With r²SCAN, we obtain for Hf4MoPd (P4/mmm, no. 123) an ε_2 at 3 eV excluding the intraband (Drude) term of 16 and an ε_2 at 5 eV excluding the intraband (Drude) term of 11. With r²SCAN, we obtain for Ca2Au5Si (I4mm, no. 107) an ε_2 at 0.5 eV excluding the intraband (Drude) term of 72, an ε_2 at 0.75 eV excluding the intraband (Drude) term of 55, an ε_2 at 1 eV excluding the intraband (Drude) term of 42, an ε_2 at 1.25 eV excluding the intraband (Drude) term of 39, an ε_2 at 1.5 eV excluding the intraband (Drude) term of 25 and an ε_2 at 2 eV excluding the intraband (Drude) term of 15. Calculations on LaYZnAl (F-43m, no. 216) with r²SCAN yield an ε_2 at 3 eV excluding the intraband (Drude) term of 13 and an ε_2 at 5 eV excluding the intraband (Drude) term of 5.4. Calculations on SrRhCuSb2 (P4/nmm) with r²SCAN yield an ε_2 at 0.5 eV excluding the intraband (Drude) term of 50, an ε_2 at 0.75 eV excluding the intraband (Drude) term of 32, an ε_2 at 1 eV excluding the intraband (Drude) term of 24, an ε_2 at 1.25 eV excluding the intraband (Drude) term of 13, an ε_2 at 1.5 eV excluding the intraband (Drude) term of 12 and an ε_2 at 2 eV excluding the intraband (Drude) term of 7.3. Calculations on Ba4CaB3N6 (Im-3m, no. 229) with r²SCAN yield an ε_2 at 0.5 eV excluding the intraband (Drude) term of 19, an ε_2 at 0.75 eV excluding the intraband (Drude) term of 7.5, an ε_2 at 1 eV excluding the intraband (Drude) term of 1.4, an ε_2 at 1.25 eV excluding the intraband (Drude) term of 0.71, an ε_2 at 1.5 eV excluding the intraband (Drude) term of 0.61 and an ε_2 at 2 eV excluding the intraband (Drude) term of 1.5. With r²SCAN, we obtain for Pd4AgZn15 (P4/mmm, no. 123) an ε_2 at 3 eV excluding the intraband (Drude) term of 8.6 and an ε_2 at 5 eV excluding the intraband (Drude) term of 6.2. Calculations on Zr3Nb2Sn3 (P6_3/mcm, no. 193) with r²SCAN yield an ε_2 at 3 eV excluding the intraband (Drude) term of 15 and an ε_2 at 5 eV excluding the intraband (Drude) term of 9.6. With r²SCAN, we obtain for Ni3FeSe4 (P-43m, no. 215) an ε_2 at 3 eV excluding the intraband (Drude) term of 5.4 and an ε_2 at 5 eV excluding the intraband (Drude) term of 4.9. Calculations on LaMgSn6 (P4/mmm, no. 123) with r²SCAN yield an ε_2 at 3 eV excluding the intraband (Drude) term of 12 and an ε_2 at 5 eV excluding the intraband (Drude) term of 4.3. Calculations on La3AsP2 (I4/mmm, no. 139) with r2SCAN+rVV10 yield an ε_2 at 0.5 eV excluding the intraband (Drude) term of 10, an ε_2 at 0.75 eV excluding the intraband (Drude) term of 10, an ε_2 at 1 eV excluding the intraband (Drude) term of 9.2, an ε_2 at 1.25 eV excluding the intraband (Drude) term of 8.5, an ε_2 at 1.5 eV excluding the intraband (Drude) term of 8.1 and an ε_2 at 2 eV excluding the intraband (Drude) term of 8.2. Calculations on WNiRh2 (Pmmn, no. 59) with r²SCAN yield an ε_2 at 0.5 eV excluding the intraband (Drude) term of 72, an ε_2 at 0.75 eV excluding the intraband (Drude) term of 57, an ε_2 at 1 eV excluding the intraband (Drude) term of 53, an ε_2 at 1.25 eV excluding the intraband (Drude) term of 42, an ε_2 at 1.5 eV excluding the intraband (Drude) term of 35 and an ε_2 at 2 eV excluding the intraband (Drude) term of 38. With r²SCAN, we obtain for SmPdSb (P6_3/mmc, no. 194) an ε_2 at 3 eV excluding the intraband (Drude) term of 12 and an ε_2 at 5 eV excluding the intraband (Drude) term of 8.8.